Simulation summary

| Crystal | Symmetry | measured | Method | Result |
|---|---|---|---|---|
| CsCl-type cesium iodide | - | shear modulus = 7.24 GPa (CsCl type, 298 K, Hill average of measured single-crystal constants, ultrasonic pulse), Young's modulus = 18 GPa, C11 = 24.46 GPa (CsCl type, single crystal, 298 K), C12 = 6.59 GPa (CsCl type, single crystal, 286 K), C44 = 6.2 GPa (single crystal, 298 K, adiabatic) | LDA | G_VRH 10.19 GPa; Hill Young's modulus E_H 25.51 GPa; elastic stiffness constant C11 29.86 GPa; elastic stiffness constant C12 10.76 GPa; elastic stiffness constant C44 10.64 GPa |
| CsNdS2 | R-3m | - | PBEsol | maximum spin magnetic moment on a single atom 2.910 μB |